DFT results

Task: estimate the r2SCAN+rVV10 result for SnS-type PbSnSe₂ monolayer, SnSe side up and PbSe side down (lowest structure found in 2×2 supercell search, polar lattice, SG P1) (remark: not checked against measurements; only roughly relaxed, and may have returned to the polar or another known form).
Answer: relative energy E_rel with the polar configuration as reference 3.00 meV per 4-atom cell, magnitude of the dipole potential step across it 0.65 V and vertical distance between the topmost and bottommost atoms 2.85 Å

Task: estimate the r2SCAN+rVV10 result for Be in place of Ga at the 180° domain wall on (21-30) in wurtzite GaN (an IDB* with a kink every 2½ cells, whose step moves those kinks, charge -1, one defect per 87 Å² of wall) (remark: not checked against measurements; uncorrected for its images' field, which can attract the wall).
Answer: E_b to the domain wall (positive if attractive) 0.142 eV and absolute energy difference between the two domains 0.000 eV

Task: estimate the r2SCAN meta-GGA result for a Ga atom (bonded to 4 O; 2.98 Å from the defect) at interstitial H (charge -1; as H on metal; nearest metals Ga at 1.5 Å, Ga at 2.6 Å, Ga at 2.9 Å, In at 2.9 Å and Ga at 3.0 Å) in amorphous In-Ga mixed oxide with a molar In-to-Ga ratio of 1:1 (remark: not checked against measurements; a learned potential made the glass; usually not the lowest form at this charge; includes a lasting rearrangement of the glass; without the cell's charged background, about 0.2 eV higher per unit of positive charge; with the core hole its sign may differ).
Answer: initial-state Ga 1s core-level shift (CLS) from the mean Ga binding energy in the defect-free film -0.35 eV and initial-state Ga 1s core-level binding energy shift relative to the same atom in the defect-free structure -0.29 eV

Q: What does HSE06 hybrid DFT give for a substitutional vanadium impurity at the Si site in 3C-silicon carbide (spin-polarized, total moment 0 μB at charge state +1 and 1 μB at charge state 0) (remark: such values missed their lab check)?
A: The relaxation energy in charge state +1, from the equilibrium geometry of charge state 0 is 0.35 eV, the S_HR in charge state +1, from the geometry of charge state 0 is 4.0, the energy of the effective phonon mode at charge +1, 1D configuration coordinate for the +1/0 transition is 82 meV, the relaxation energy in charge state 0, from the equilibrium geometry of charge state +1 is 0.36 eV, the S_HR in charge state 0, from the geometry of charge state +1 is 4.1 and the energy of the effective phonon mode at charge 0, 1D configuration coordinate for the +1/0 transition is 81 meV.

Q: What does r2SCAN ΔSCF on r2SCAN+rVV10 geometries give for a Si atom (in C3H9Si; bonded to 3 C, and to As of the surface) of the adsorbed product of the step SiMe3(NMe2) → SiMe3* + NMe2* on bare (110) face of InAs (adsorption density 0.64 nm⁻²) (remark: its lab check passed, but had no case like this; the product may have lower forms)?
A: The Si 2p3/2 core-level binding energy (CLBE, from the surface's pre-adsorption vacuum level, aligned to one measured peak) is 104.95 eV.

Task: estimate the r2SCAN on HSE06 geometries result for a Si–C defect pair (Si_Zr–C_O) in baddeleyite (zirconium oxide) (charge +3, spin 1/2, on the O site with 3 Zr at a mean 2.09 Å, about C1 symmetry, nucleus: Zr with 6 O at 2.02 to 2.26 Å and 1 C at 2.73 Å, 2.73 Å from the atom with the most spin) (remark: the isotropic part lacks core polarization; in a test radical the isotropic part was over 25% off the all-electron value).
Answer: b(⁹¹Zr) (axial hf coupling, A∥ = a + 2b) -5.33 MHz

Task: estimate the r2SCAN meta-GGA result for a Zn atom (bonded to 4 O at 1.91 to 2.10 Å) in amorphous oxide with a metal composition of In:Ga:Zn = 1:3:6 (defect-free quenched configuration #7) (remark: such values missed their lab check; a learned potential made the glass).
Answer: nuclear quadrupole coupling constant C_Q of ⁶⁷Zn 25.2 MHz and asymmetry η_Q of the quadrupole coupling tensor 0.41

Task: estimate the r2SCAN ΔSCF on r2SCAN+rVV10 geometries result for a surface O atom (bonded to Hf, and to Zr of the adsorbate; 0.1 Å above the adsorbate-free surface's top heavy atom) beside the adsorbed product of the step O-H* + O-Zr(OH)3* → (O)2Zr(OH)2* + H2O (earlier: ZrCl4 binds at O-H and loses Cl as HCl, then H2O replaces the grafted group's Cl with OH, releasing HCl (three times)) on hydroxylated (1̄11) surface of monoclinic HfO₂ with 2.3 terminal and 2.3 bridging OH groups per nm² (adsorption density 0.76 nm⁻²) (remark: its lab check passed, but had no case like this; the product may have lower forms).
Answer: O 1s core-level binding energy (CLBE, from the surface's pre-adsorption vacuum level, aligned to one measured peak) 535.04 eV, O 1s CLS relative to the substrate component -0.17 eV, initial-state O 1s chemical shift referenced to the substrate signal -0.32 eV and final-state term of ΔE_B(O 1s) relative to the substrate peak 0.15 eV

Q: What does r2SCAN+rVV10 give for the reaction H2S(g) → S(surface) + H2(g) on S/Ge(100), coverage 0.8 S nm⁻², adsorbed on the clean p(2×2) buckled-dimer reconstruction (surface unit cell of 1.28 nm²) (remark: this method missed its lab check on metals)?
A: The mean reaction energy between zero coverage and this coverage is -0.83 eV.

Task: estimate the HSE06 hybrid DFT result for Al on Ge's site next to Al on Ge's site in rutile GeO2 (P42/mnm) (charge 0, spin 1, about Cs symmetry, nucleus: Al with 6 O at 1.82 to 1.98 Å, part of the defect, 1.98 Å from the atom with the most spin) (remark: the isotropic part lacks core polarization).
Answer: aluminum-27 A-tensor principal value closest to zero -13.4 MHz, intermediate-magnitude principal value of the ²⁷Al hyperfine tensor -14.4 MHz and principal ²⁷Al hyperfine coupling of largest magnitude -15.3 MHz

Task: estimate the rev-vdW-DF2//r2SCAN+rVV10 result for the reaction N(surface) + 3/2 Br2(g) → 3 Br(surface) + 1/2 N2(g) on initially bare β-Si₃N₄(101̄0) surface after substitution of 3 Br for each of 0.8 N atoms per nm² (surface unit cell of 1.32 nm²) (remark: not checked against measurements; a rebuilt layer, which a real surface needn't reach).
Answer: mean reaction energy between zero coverage and this coverage -7.53 eV

Task: estimate the rev-vdW-DF2 result for the band of the bend of OH bonded to Si (mixed with the Si-O stretch of OH bonded to Si; motion of the slab's own bonds; the lower in wavenumber of 2 such; one mode per cell) at the reacting site before the step Hf-O-H* + ZnEt2 → Hf-O-ZnEt* + C2H6 (earlier: HfCl4 binds at O-H and loses Cl as HCl, then H2O replaces the grafted group's Cl with OH, releasing HCl (three times)) on α-cristobalite SiO₂(101) surface with 4.9 single silanol groups per nm² (1.6 nm² supercell) (remark: such values missed their lab check in r2SCAN+rVV10).
Answer: harmonic frequency 875 cm-1

Q: What does r2SCAN molecular dynamics give for one impact of a neutral 50 eV Ar atom on initially bare Si(100), with buckled dimers (p(2×2)), after adding 13.5 F per nm² (incident along the normal, on a line that passes 1.99 Å from F 0.9 Å above the top and 1.23 Å from F 0.2 Å below the top, slab at 0 K, depths below the host's highest atom, negative above it) (remark: one trajectory, not a mean)?
A: The slab kinetic energy at 0.8 fs is 0.00 eV, the slab kinetic energy at 5 fs is 0.00 eV, the slab kinetic energy at 9.2 fs is 0.00 eV, the slab kinetic energy at 13.4 fs is 0.06 eV, the slab kinetic energy at 17.8 fs is 0.71 eV and the slab kinetic energy at 21.5 fs is 4.04 eV.

Task: estimate the RPBE result for an O vacancy defect near the polar-face SiO₂/4H-SiC interface, model no. 4 (5.1 Å into the amorphous SiO2 from interface 1, the Si face, (0001), of 4H-SiC against SiO2, total charge 0, reaction: Si-Si + a free H atom → Si• + H-Si, or a bridge of H) (remark: one path at one site in one model; may include a change elsewhere in the stack; not checked against measurements).
Answer: energy of the transition state relative to the neutral site alone and a free H atom 0.25 eV and E_fin relative to the isolated neutral site and a free H atom -2.01 eV

Task: estimate the PBE0-D3(BJ) on r2SCAN+rVV10 geometries result for the reaction La-O + HCl → La-Cl + H-O of one molecule with one La-O bond in vitreous La₂Si₂O₇ (for a single typical 2.51 Å bond, target La 7-fold coordinated by O, leaving O attached to 1 Si and 2 La at 97° and 136° to the bond) (remark: a learned potential made the glass; the molecule falls apart with no barrier; the attacked bond doesn't fully break).
Answer: calculated E_g (supercell, Γ, product state) 7.10 eV

Q: What does r2SCAN meta-GGA give for a Zn–O defect pair (Zn_Ga–O_P) in gallium(III) phosphide (ground-state structure at each charge state q) (remark: not checked against measurements)?
A: The lowest principal value of the force dipole tensor at defect charge q = 0 (positive when it dilates the crystal) is -9.4 eV, the intermediate eigenvalue of the elastic dipole tensor in charge state 0 (positive for lattice expansion) is -9.4 eV and the elastic dipole tensor, max. principal value (q = 0, > 0 for expansion) is -1.9 eV.